We ran DD-PBE0 on HSE06 geometries on interstitial Tc in diamond cubic Si (Fd-3m) (charge -1, spin 1, about Td symmetry, nucleus: Si with 4 Si at 2.36 Å, 6.08 Å from the atom with the most spin, mean of 24 alike) (remark: sensitive to the k-mesh; the isotropic part lacks core polarization) and found that its A_iso(²⁹Si) is -3.53 MHz and its anisotropic ²⁹Si hyperfine constant b (A∥ = a + 2b) is -0.31 MHz.